We ran DFT (PBEsol) on a (110) film of SrTl (about 8 Å thick, with Mg for the outermost Sr) and found that its work function is 3.73 eV.